First-principles data

| Compound | Space group | System | Method | Remark | Result | experiment |
|---|---|---|---|---|---|---|
| Cd2STe | P3m1 | - | HSE06 | - | volume 30 Å³/atom | - |
| ZrWAlC | P-3m1 | - | PBEsol | without LO-TO splitting | highest zone-center phonon 618 cm-1 | - |
| Sc3P2Se | Immm | - | MACE-MPA-0 (machine-learned potential) | - | shear modulus (Hill average) 66.31 GPa; Young's modulus (Hill average) 158.9 GPa; Poisson's ratio (Hill average) 0.198; longitudinal speed of sound in a polycrystal 6.664 km/s; transverse speed of sound in a polycrystal 4.087 km/s; elastic Debye temperature 501.4 K | - |
| HfNbAg | P4/nmm | - | r2SCAN | - | resistivity at 300 K 26 μΩ cm | - |
| La4Mg3Ga | R-3m | at 3 GPa | HISS | without LO-TO splitting | highest zone-center phonon 226 cm-1 | - |
| ScZrN | P3m1 | - | optB88-vdW | - | resistivity times mean free path, ρλ (in the basal plane) 18.04 10⁻¹⁶ Ω m²; resistivity times mean free path, ρλ (along c) 25.59 10⁻¹⁶ Ω m² | - |
| orthorhombic PtGe | - | +1.5% biaxial strain in the (001) plane | r2SCAN | without LO-TO splitting | highest zone-center phonon 246 cm-1 | - |
| La2GaSi2 | P4/mbm | on the lattice of Y2GaSi2 | r2SCAN+SOC | - | calculated band gap 0.0 eV | - |
| Na2HgTe2 | I4/mmm | - | PBEsol+D3(BJ) | doubtful | hole mass (harmonic mean over directions) 0.643 m_e | - |
| zinc-blende CdSe | - | -1.5% biaxial strain in the (111) plane | r2SCAN | - | calculated smallest direct gap 1.007 eV | unstrained CdSe (sphalerite, F-43m): band gap 1.7 eV (300 K, direct) |
| Zn3PCl2I | Pm | - | GLLB-SC | - | hole mass (harmonic mean over directions) 0.436 m_e | - |
| PbB2HfO6 | R-3 | - | r2SCAN | - | lowest optical phonon at the zone centre (negative if imaginary) 71.01 cm⁻¹ | - |
| antifluorite Mg2Si | - | +1% biaxial strain in the (111) plane | sX-LDA | - | calculated band gap 0.2 eV | unstrained Mg2Si (cubic, Fm-3m): band gap 0.77 eV |
| HfPbSe3Te | P3m1 | - | HSE06+D3(BJ) | - | volume 26 Å³/atom | - |
| Sr2Ca2IBr7 | Cm | - | HSE06+D3(BJ) | - | formation energy -2.4 eV/atom | - |
| Mg2HfZrN4 | P2/m | +3.6% biaxial strain in the (010) plane, other dimensions held | DSH | - | calculated smallest direct gap 2.247 eV | - |
| YTa3Al8 | R3m | - | LDA | - | volume 16 Å³/atom | - |
| 2H-GaP | - | at 2 GPa | r2SCAN | - | change in volume -2.158 % | - |
| La5SbP4 | Immm | - | HSE06 | - | formation energy -1.7 eV/atom | - |
| SnSi7 | P-43m | - | LAK | - | energy of mixing from Si and Sn in the Fd-3m structure 105.2 meV/atom | - |
| Mg2YFe2 | I4/mmm | - | LAK | - | calculated band gap 0.0 eV | - |
| Y4N3 | I4/mmm | - | PBEsol | - | volume 17 Å³/atom | - |
| Ca3MgCu2 | P4/mmm | - | PET-OMat-S (machine-learned potential) | - | highest zone-centre vibration of the computed cell 200.0 cm⁻¹ | - |
| LiTiPdAl | F-43m | - | PET-MAD-S 1.6+D3(BJ) (machine-learned potential) | - | lowest optical phonon at the zone centre (negative if imaginary) 208.0 cm⁻¹ | - |
| YLu2F3Br6 | C2/m | -1% uniaxial strain along [001] | r2SCAN+D3(BJ) | - | longest distance from F to its first shell of neighbours 2.153 Å; mean transverse strain 0.404 % | - |
| SrCdAsI | R-3m | +2% biaxial strain in the (0001) plane | rVV10 | - | lowest optical phonon at the zone centre (negative if imaginary) 26.24 cm⁻¹ | - |
| Y2CoPtB | P4/mmm | - | PBEsol | - | density of states within about 0.4 eV of the Fermi level 0.662 states/eV per atom; highest zone-centre vibration of the computed cell 868.6 cm⁻¹ | - |
| Ti6PdSn | Pm-3 | - | PBEsol | - | density of states within about 0.2 eV of the Fermi level 1.138 states/eV per atom; shear modulus (Hill average) 58.02 GPa; Young's modulus (Hill average) 152.2 GPa; elastic constant C11 230.9 GPa; elastic constant C12 86.69 GPa; elastic constant C44 50.16 GPa | - |
| Sn2GePb5 | Pm | +1.5% biaxial strain in the (001) plane | r2SCAN | - | lowest optical phonon at the zone centre (negative if imaginary) 13.95 cm⁻¹ | - |
| Au2CdSiTe4 | I-4 | - | optB88-vdW | - | volume 32 Å³/atom | - |
| NaAlP2S6 | C2 | - | r2SCAN+D3(BJ)-ATM | - | electron effective mass 0.61 m_e | - |
| SnPb3C2Ge2 | Pmm2 | -1.6% biaxial strain in the (001) plane | LDA | - | density of states within about 0.2 eV of the Fermi level 0.268 states/eV per atom | - |